Formula, Symmetry, Case, Method, Substitution energy [eV]
T′-La2CuO4, "I4/mmm, tetragonal", "point defect C(O) (6-fold site), 1 in every 20 substituted", r²SCAN, 6.83
La8As3P3N, "R-3m, rhombohedral", "point defect S(P), 1 in every 6 substituted", GGA-PBEsol, -1.48